Calculated properties

| Crystal | Space group | Method | Remark | Result |
|---|---|---|---|---|
| LiCuSnTe₃ | P2₁/m, #11 | PET-OMAD-S (machine-learned potential) | - | bulk modulus B 32 GPa |
| VZnHgGa | I4/mmm | HSE06 hybrid DFT | doubtful: it includes the strain energy of another functional's geometry | formation enthalpy 0.06 eV per atom |
| Pb₂MgSn₂Se₅ | R3̄m, #166 | TPSS | - | calculated bandgap energy 0.00 eV |
| MgSn₂HgSe₄ | Cmmm, #65 | DFT (PBEsol) | - | D(E) averaged from about 0.4 eV below to about 0.4 eV above EF 0.267 states/eV per atom; ΔE relative to the P2/m configuration 8.985 meV per atom |